{"compound": "indium gallium oxide (amorphous, 3 In per 1 Ga)", "system": "In atom (bonded to 5 O; 3.39 Å from the defect) at an O vacancy holding two H (charge 0; as two H on metals; the missing O was bonded to 3 In and 1 Ga; nearest metals Ga at 2.1 Å, In at 2.2 Å, In at 2.2 Å, In at 2.3 Å and In at 3.6 Å)", "method": "DFT (r2SCAN)", "remark": "not checked against measurements; a learned potential made the glass; with the core hole its sign may differ", "initial-state In 1s binding energy relative to the average for indium in the defect-free film [eV]": -0.41, "initial-state In 1s core-level binding energy shift relative to the same atom in the defect-free structure [eV]": -0.04}
{"compound": "a-InGaZnO (In:Ga:Zn = 10:1:1)", "system": "In atom (bonded to 5 O; 3.62 Å from the defect) at an O vacancy (charge 0; the missing O was bonded to 3 In and 1 Ga; nearest metals Ga at 1.5 Å, In at 2.2 Å, In at 2.2 Å, In at 2.8 Å and In at 3.6 Å)", "method": "DFT (r2SCAN)", "remark": "not checked against measurements; a learned potential made the glass; the structure isn't a minimum in HSE06; includes a lasting rearrangement of the glass; with the core hole its sign may differ", "initial-state In 1s binding energy relative to the average for indium in the defect-free film [eV]": -0.19, "initial-state In 1s core-level binding energy shift relative to the same atom in the defect-free structure [eV]": -0.03}
{"compound": "amorphous In-Ga-Zn oxide (In:Ga:Zn = 1:4:1)", "system": "In atom (bonded to 5 O; to 6 O without the defect; 2.32 Å from the defect) at an O vacancy (charge 0; the missing O was bonded to 1 In, 2 Ga and 1 Zn; nearest metals Ga at 1.5 Å, Zn at 1.8 Å, In at 2.3 Å, Ga at 2.8 Å and Zn at 3.1 Å)", "method": "DFT (r2SCAN)", "remark": "not checked against measurements; a learned potential made the glass; with the core hole its sign may differ", "initial-state In 1s binding energy relative to the average for indium in the defect-free film [eV]": 0.22, "initial-state In 1s core-level binding energy shift relative to the same atom in the defect-free structure [eV]": 0.25}
{"compound": "indium zinc oxide (amorphous, 2 In per 1 Zn)", "system": "In atom (neighbours O at 2.14, 2.18, 2.19, 2.20, 2.26 and 2.28 Å; nearest metal In at 2.95 Å), defect-free quenched configuration #6", "method": "DFT (r2SCAN)", "remark": "not checked against measurements; a learned potential made the glass", "initial-state In 1s binding energy relative to the average for indium in the defect-free film [eV]": -0.15}
{"compound": "indium gallium oxide (amorphous, 2 In per 1 Ga)", "system": "In atom (bonded to 5 O and 1 H; to 5 O without the defect; 2.28 Å from the defect) at interstitial H (charge -1; as H on metal; nearest metals In at 1.9 Å, In at 2.0 Å, In at 2.3 Å, Ga at 3.2 Å and In at 3.3 Å)", "method": "DFT (r2SCAN)", "remark": "not checked against measurements; a learned potential made the glass; usually not the lowest form at this charge; without the cell's charged background, about 0.2 eV higher per unit of positive charge; with the core hole its sign may differ", "initial-state In 1s binding energy relative to the average for indium in the defect-free film [eV]": 0.00, "initial-state In 1s core-level binding energy shift relative to the same atom in the defect-free structure [eV]": -0.08}
{"compound": "amorphous In-Ga-Zn oxide (In:Ga:Zn = 3:2:1)", "system": "In atom (bonded to 5 O; to 6 O without the defect; 2.42 Å from the defect) at an O vacancy (charge +2; the missing O was bonded to 2 In and 1 Ga; nearest metals Ga at 2.1 Å, In at 2.4 Å, In at 2.4 Å, In at 3.5 Å and Ga at 3.7 Å)", "method": "DFT (r2SCAN)", "remark": "not checked against measurements; a learned potential made the glass; without the cell's charged background, about 0.2 eV higher per unit of positive charge; with the core hole its sign may differ", "initial-state In 1s binding energy relative to the average for indium in the defect-free film [eV]": 0.65, "initial-state In 1s core-level binding energy shift relative to the same atom in the defect-free structure [eV]": 0.55}
{"compound": "indium zinc oxide (amorphous, 1 In per 2 Zn)", "system": "In atom (bonded to 5 O; to 6 O without the defect; 2.65 Å from the defect) at an O vacancy holding one H (charge +1; as H on metal; the missing O was bonded to 3 In and 2 Zn; nearest metals Zn at 1.9 Å, In at 2.1 Å, In at 2.5 Å, In at 2.7 Å and Zn at 2.7 Å)", "method": "DFT (r2SCAN)", "remark": "not checked against measurements; a learned potential made the glass; without the cell's charged background, about 0.2 eV higher per unit of positive charge; with the core hole its sign may differ", "initial-state In 1s binding energy relative to the average for indium in the defect-free film [eV]": 0.61, "initial-state In 1s core-level binding energy shift relative to the same atom in the defect-free structure [eV]": 0.45}
{"compound": "a-InGaZnO (In:Ga:Zn = 5:1:6)", "system": "In atom (bonded to 5 O; 2.68 Å from the defect) at two interstitial H from a split H2 (charge 0; as one H on metal and a hydroxyl; the metals nearest to either H are Zn at 1.7 Å, Zn at 1.8 Å, In at 2.7 Å, Zn at 2.7 Å and Zn at 2.7 Å)", "method": "DFT (r2SCAN)", "remark": "not checked against measurements; a learned potential made the glass; with the core hole its sign may differ", "initial-state In 1s binding energy relative to the average for indium in the defect-free film [eV]": 0.49, "initial-state In 1s core-level binding energy shift relative to the same atom in the defect-free structure [eV]": 0.32}
{"compound": "indium zinc oxide (amorphous, 5 In per 1 Zn)", "system": "In atom (with a share of the trapped electrons; neighbours O at 2.19, 2.21, 2.22, 2.49 and 2.55 Å; nearest metal In at 2.81 Å; 3.54 Å from the defect) at interstitial H (charge -1; as a hydroxyl; nearest metals Zn at 2.4 Å, In at 2.6 Å, In at 2.9 Å, In at 3.0 Å and In at 3.0 Å)", "method": "DFT (r2SCAN)", "remark": "not checked against measurements; a learned potential made the glass; the structure isn't a minimum in HSE06; it may ionize in a larger cell; metals trap two of the electrons, and in HSE06 such forms are almost never as stable as charge +1; includes a lasting rearrangement of the glass; without the cell's charged background, about 0.2 eV higher per unit of positive charge; with the core hole its sign may differ", "initial-state In 1s binding energy relative to the average for indium in the defect-free film [eV]": 0.35, "initial-state In 1s core-level binding energy shift relative to the same atom in the defect-free structure [eV]": -0.18}
{"compound": "amorphous In-Ga-Zn oxide (In:Ga:Zn = 2:3:1)", "system": "In atom (bonded to 6 O; to 5 O without the defect; 3.71 Å from the defect) at interstitial H (charge -1; as a hydroxyl; nearest metals Ga at 2.1 Å, Ga at 2.3 Å, In at 2.4 Å, Zn at 2.7 Å and Zn at 3.2 Å)", "method": "DFT (r2SCAN)", "remark": "not checked against measurements; a learned potential made the glass; the structure isn't a minimum in HSE06; metals trap two of the electrons, and in HSE06 such forms are almost never as stable as charge +1; without the cell's charged background, about 0.2 eV higher per unit of positive charge; with the core hole its sign may differ", "initial-state In 1s binding energy relative to the average for indium in the defect-free film [eV]": -0.10, "initial-state In 1s core-level binding energy shift relative to the same atom in the defect-free structure [eV]": -0.01}